DFT results

Compound & System & Functional & Remark & Result \\
\hline
α-cristobalite SiO$_{2}$(101) with 4.9 Q3 silanols (single Si-OH) per nm² & reaction O-Hf(NEtMe)3* + MeNH2 → O-Hf(NHMe)(NEtMe)2* + HNEtMe (co-reactant's ligand exchange; following O-H* + Hf(NEtMe)4 → O-Hf(NEtMe)3* + HNEtMe; the grafted Hf is bonded to one O and one OH of the surface), 1.63 nm² slab cell & HSE06-D3(BJ)//r2SCAN+rVV10 & not checked against measurements; other bonds change too & energy change on going from the separated reactants to the separated products -1.18 eV; reaction energy from separated reactants to adsorbed products, before desorption -0.70 eV \\
amorphous HfO$_{2}$ with 6.7×10¹⁴ OH/cm² & reaction [C6H6N]* + HfI4 → I* + [C6H6N]HfI3 at a full inhibitor layer of aniline (bound by aniline + OH* → C6H6N* + H2O; 4.2 per nm²), less one molecule per cell,, lateral cell area: 1.19 nm² & ωB97M-V//r2SCAN+rVV10 & not checked against measurements; in the adsorbed product the ligand only bridges to the surface; one patch of a glass that a learned potential made & reaction energy from the separated reactants to the adsorbed products -0.48 eV \\
Ti(NH$_{3}$)F(ads) → Ti(NH$_{2}$)F(ads) + H(ads) on TiN(100) with mixed N/Ti termination & - & r2SCAN+rVV10//rev-vdW-DF2 & this method puts whole depositions too far uphill & surface reaction energy ΔE, each adsorbate in its own cell -1.12 eV \\
the reaction WF6* → WF5* + F* on Si-terminated tetragonal WSi2(112) & - & optB88-vdW//rev-vdW-DF2 & this method puts whole depositions too far uphill & surface reaction energy ΔE, each adsorbate in its own cell -1.22 eV \\
carbon-depositing step CH$_{3}$CC* → CH$_{3}$C* + C* on the (111) face of iridium & - & optB88-vdW//rev-vdW-DF2 & not checked against measurements & surface reaction energy ΔE, each adsorbate in its own cell -0.71 eV \\
reaction Mo(acac)* + O* → Mo(CH3C(O)CC(CH3)O)* + OH* on Mo(110) & acac: acetylacetonate & rev-vdW-DF2 & this method puts whole depositions too far uphill & surface reaction energy ΔE, each adsorbate in its own cell 0.75 eV \\
Si(100)-(2×1) slab fully H-capped at the dimers, one H per dimer atom & etch step (*Ge)(*Si)(*SiH)SiH + HCl(g) → (*Ge)(*SiH)SiHCl + *SiH (HCl breaking the Si-Si back bond; Ge in place of one of the site's Si neighbours), lateral cell area of 1.18 nm² & HSE06-D3(BJ)//r2SCAN+rVV10 & not checked against measurements; other bonds change too & energy of reaction, separated reactants to product -0.23 eV \\
hydrogenated amorphous silicon carbide (SiC:H) with 42% H (modelled as Si40C44H60) & reaction Si-Si + H2 → Si-H + H-Si of one molecule with one Si-Si bond, at one 2.41 Å bond picked as typical, with the attacked Si bonded to 3 C and 1 Si, and the leaving Si to 3 C and 1 Si at angles of 100°, 104° and 118° to the bond & rev-vdW-DF2 on r2SCAN+rVV10 geometries & the same calculation in r2SCAN+rVV10 missed its lab check on reaction energies; the glass is a bond-switching model & E(product) − E(empty glass) − E(free molecule) 0.33 eV \\
a-SiOCN (11 at.% H, Si$_{40}$O$_{40}$N$_{18}$C$_{10}$H$_{14}$ supercell) & reaction Si-O + NH3 → Si-NH2 + H-O of one molecule with one Si-O bond, at one 1.68 Å bond picked for a low transition state, with the attacked Si bonded to 2 O, 1 N and 1 C, and the leaving O to 2 Si at an angle of 153° to the bond & r2SCAN+rVV10 & this method missed its lab check on reaction energies; the glass is a bond-switching model & E(product) − E(empty glass) − E(free molecule) -0.33 eV \\
elementary step CCHCHCHCCHCHC* → CCHCHCHC* + CHCHC* on Rh(111) at an N precoverage of 4.0 nm⁻² & simulation cell of 1.01 nm² in the surface plane & rev-vdW-DF2 & not checked against measurements; the layer rearranges into a higher form than its reference, and a lower one may exist & surface reaction energy ΔE, each adsorbate in its own cell 0.23 eV \\
amorphous Si$_{3}$N$_{4}$ with 4.3 NH$_{2}$ and 4.3 NH per 100 Å² of surface & reaction N-[C3H7Cl2Si]* + Hf(NMe2)4 → N-Hf(NMe2)3* + [C3H7Cl2Si]NMe2 (Hf(NMe2)4 = tetrakis(dimethylamido)hafnium) at a full inhibitor layer of trichloro(propyl)silane (bound by Si(nPr)Cl3 + H* → SiC3H7Cl2* + HCl; 2.6 per nm²), less one molecule per cell,, lateral cell area: 1.16 nm² & r2SCAN+rVV10 & not checked against measurements; its edge-sharing tetrahedra may be unusually reactive; one patch of a glass that a learned potential made; the separated products may be too high; the slab has a lower form & ΔE$_{r}$ for non-interacting reactants going to non-interacting products -0.04 eV \\
Ta(110) + 3.3 F nm⁻² (terrace) & etch step *TaOF2 + *F → TaOF3(g) (the Ta is an adatom, and takes F from the terrace), lateral cell area of 1.23 nm² & rev-vdW-DF2//r2SCAN+rVV10 & not checked against measurements; its electronic state is in doubt & E$_{rxn}$ to the isolated products 3.25 eV; reaction energy to the adsorbed products, before desorption 0.52 eV; desorption energy of the volatile product 2.73 eV; ΔE$_{reaction}$ (product adsorbed, most stable form found) 0.12 eV \\
a-SiN:H with 20 at.% H (Si$_{44}$N$_{62}$H$_{26}$ model) & reaction Si-N + H2O → Si-OH + H-N of one molecule with one Si-N bond, 3-bond average, typical sites & rev-vdW-DF2 on r2SCAN+rVV10 geometries & the same calculation in r2SCAN+rVV10 missed its lab check on reaction energies; the glass is a bond-switching model; many such bonds gave no path; at some sites the attacked bond doesn't fully break; at some sites it includes a lasting rearrangement of the glass & E(product) − E(empty glass) − E(free molecule) 1.30 eV \\
the reaction Al(CH3CH(CH3)O)Cl2* → Al(CH3CH(CH3)O)Cl* + Cl* on Al-terminated Al3Ti(110) & - & RPBE//rev-vdW-DF2 & this method puts whole depositions too far uphill & surface reaction energy ΔE, each adsorbate in its own cell 0.16 eV \\
reaction Hf(CH3NCH2)(N(CH3)2)* → Hf(N(CH3)2)* + CH3NCH2* on Hf/N-terminated HfN(100) & - & RPBE//rev-vdW-DF2 & this method puts whole depositions too far uphill; the program warned about an electronic state & surface reaction energy ΔE, each adsorbate in its own cell 1.39 eV \\
SiCl$_{2}$F* → SiCl$_{2}$* + F* on the Si-terminated CoSi$_{2}$(111) surface & - & r2SCAN+rVV10//rev-vdW-DF2 & not checked against measurements & surface reaction energy ΔE, each adsorbate in its own cell 0.28 eV \\